First-principles data

## reaction Ru(PhEt)(chd)* + O* → Ru(cyclo[C(CHCH3)CHCHCHCHCH])(chd)* + OH* on Ru(0001), PhEt: ethylbenzene, chd: 1,3-cyclohexadiene
RPBE//rev-vdW-DF2 results
remark: this method puts whole depositions too far uphill
reaction energy (each species adsorbed separately): -0.70 eV